Computed values

[DFT-r2SCAN] Rh2PdAl3 intermetallic [P4/mmm, #123], Hg-for-Al substitution (8-fold site), Hg doping level: 8.33%: lattice constant a = 2.986 Å, c-axis lattice parameter = 9.360 Å, mean distance between the dopant and its 8 nearest neighbours = 2.711 Å, change in cell volume per atom = 2.498 %
[DFT-r2SCAN] Zr2Ir3PtSi4 [C222]: lattice constant a = 5.611 Å, lattice parameter b = 5.613 Å, c-axis lattice parameter = 10.02 Å
[DFT-PBEsol] CoNi3Cu3 intermetallic [R3m, #160]: lattice constant a = 2.472 Å, c-axis lattice parameter = 42.69 Å, ρ = 9.384 g cm⁻³, average nearest-neighbor distance ⟨dNN⟩ = 2.450 Å, minimum atomic pair distance r_min = 2.422 Å
[DFT-r2SCAN] Sc4SnC2Se [P-6m2, #187]: lattice constant a = 3.443 Å, c-axis lattice parameter = 13.55 Å
[DFT-PBEsol] Fe2NiAl3 [P4/mmm], Ga substituting for Al (next to 6 Al, 4 Fe and 4 Ni), 1 in 12: lattice constant a = 2.863 Å, c-axis lattice parameter = 8.449 Å, mean distance between the dopant and its 14 nearest neighbours = 2.632 Å, change in cell volume per atom = 0.066 %
[DFT-r2SCAN] tetragonal PbTiO3 [P4mm], Se substituting for Pb, 1 in 6: lattice constant a = 3.919 Å, c-axis lattice parameter = 4.246 Å, mean distance between the dopant and its 8 nearest neighbours = 2.519 Å, change in cell volume per atom = 0.047 %
[DFT-HSE06] lanthanum tantalum niobium oxide La2TaNbO8 [C2, #5]: lattice constant a = 7.260 Å, lattice parameter b = 11.48 Å, c-axis lattice parameter = 5.160 Å, ρ = 6.835 g cm⁻³, average nearest-neighbor distance ⟨dNN⟩ = 1.972 Å, conventional unit cell angle β = 129.9 deg
[DFT-PBEsol] B2 NiMn, Co-for-Ni substitution, site fraction 1/16: lattice constant a = 2.868 Å, mean distance between the dopant and its 8 nearest neighbours = 2.476 Å, change in cell volume per atom = -0.158 %